DFT results

Na3ScCl6 (R-3), temperature: 300
functional: Boltzmann equation in r²SCAN
mean lattice thermal conductivity at 300 K by the Boltzmann equation in r2SCAN: 0.94 W/(m K)

Li2NiTiO4 (P2/c)
functional: r²SCAN+U
density: 4.35 g/cm³
energy above competing phases: 13 meV/atom

AgScS2 (Fd-3m)
functional: DFT-r2SCAN
volume: 19.4 Å³/atom

Ca4Ni7Ge6 (Im-3m)
functional: a learned potential, Reuss's bound at 300 K, on a structure that the potential relaxed and DFT didn't
Reuss bulk modulus at 300 K by a learned potential: 79 GPa

Ta2CAs (P6_3/mmc)
functional: DFT-r2SCAN
density: 13.12 g/cm³
energy above competing phases: -1 meV/atom
cohesive energy: 7.27 eV/atom
states at Fermi level: 0.29 per eV per atom

HgBr2 (R-3m)
functional: r²SCAN+D4, averaged at 300 K
mean hole mass: 1.53 mₑ

Li3PrSb2 (P-3m1)
functional: DFT-r2SCAN
energy of formation: -1.00 eV/atom

YSn2 (Cmmm)
functional: linear response in PBEsol
electron-phonon coupling λ: 0.42

indium(III) chloride (C2/m)
functional: r²SCAN+rVV10
computed Kane energy of the transition across the least direct gap: 1.37 eV

MgBe2As2 (P-3m1)
functional: DFT-HSE06
computed band gap: 0.96 eV

TaMoB2 (Amm2)
functional: DFT-r2SCAN
energy of formation: -0.71 eV/atom

HfAu2 (I4/mmm)
functional: r²SCAN, for the best-conducting or the mean polarisation
energy of the lowest plasmon for the best-conducting or the mean polarisation: 11.03 eV

Be2W2BN5 (R3m)
functional: DFT-HSE06
computed least direct gap: 2.35 eV

Pt4Ag4Cd (I4/mmm)
functional: anisotropic Eliashberg theory in PBEsol
superconducting temperature by anisotropic Eliashberg theory: 0.0 K

uranyl tellurite (Imma)
functional: r²SCAN+rVV10
computed least direct gap: 1.78 eV

ordered ZnTe0.2Se0.8 (I-4m2), temperature: 300, bands: hse06, carriers: holes, doping: 19
functional: derived from HSE06 and from r²SCAN's bands fitted to HSE06's (with spin-orbit coupling)
computed band gap with spin-orbit coupling: 1.84 eV

BaPb2F6 (I4/mmm)
functional: DFT-HSE06
electronic permittivity: 2.72
lowest optical vibration: 20 cm⁻¹
top vibration frequency: 339 cm⁻¹

cadmium thiocyanate (C2/m)
functional: r²SCAN+D4
static permittivity: 9.5

HgH2PO4 (P2_1/c)
functional: HSE06+D3
computed least direct gap: 4.74 eV
density: 4.84 g/cm³
energy above competing phases: 12 meV/atom
measured: density = 4.7 g/cm³ (single crystal)

In6WO12 (R-3), temperature: 300
functional: DFT-r2SCAN
share of the lattice thermal conductivity that is tunnelling between modes in r2SCAN at 300 K: 20 %
share of the heat-carrying phonons' scattering that is by four-phonon collisions at 300 K by the Boltzmann equation in r2SCAN: 7 %

Y2RhAg (P4/mmm)
functional: DFT-r2SCAN
density: 7.37 g/cm³
energy above competing phases: 2 meV/atom
cohesive energy: 4.74 eV/atom
states at Fermi level: 0.60 per eV per atom

Cu2PdGa (F-43m)
functional: DFT-PBE
net moment: 0.00 μB/atom

Zr6RuBi2 (P-62m)
functional: DFT-PBEsol
phonon-limited resistivity at 300 K: 122.3 μΩ cm

cadmium metagermanate (R-3c)
functional: DFT-r2SCAN
highest zone-centre line's slope with pressure: 6.65 cm⁻¹ per GPa
highest zone-centre line's Grüneisen parameter: 1.86
slope with pressure of the highest Raman-active line: 2.87 cm⁻¹ per GPa
least Grüneisen parameter of a zone-centre line above 50 cm⁻¹: 0.51
bulk modulus under hydrostatic pressure: 213 GPa
highest vibration at Γ, without the longitudinal shift: 761 cm⁻¹